Simulation summary

formula  system  functional  remark  result
hydroxylated m-ZrO<sub>2</sub>(-111) slab with 4.5 bridge-bonded OH per nm² of surface  C atom (bonded to 3 H and N; the lower in binding energy of 2 such) of intact adsorbed 1,3-dimethylimidazol-2-ylidene, adsorbate coverage of 0.75 per nm²  r²SCAN on r²SCAN+rVV10 geometries  a bond of the surface opens  ground-state QTAIM charge of C 0.32 e; Bader charge of C with the core hole (hole charge included) -0.76 e; core-hole-induced increase in the adsorbate's Bader electron count (overestimates CT) 0.11
clean m-HfO<sub>2</sub>(-111)  C atom (bonded to 3 H and N; one of 2 alike) of intact adsorbed HNMe2, adsorbate coverage of 0.76 per nm²  r²SCAN on r²SCAN+rVV10 geometries  -  ground-state QTAIM charge of C 0.33 e; Bader charge of C with the core hole (hole charge included) -0.79 e; core-hole-induced increase in the adsorbate's Bader electron count (overestimates CT) 0.11; max–min spread in initial-state C 1s chemical shifts among like atoms 0.20 eV